First-principles data

Calculations on manganese zinc fluoride (MnZnF4) [Pnc2] with HSE06 (remark: not the ground state) yield an incompressibility of 91 GPa.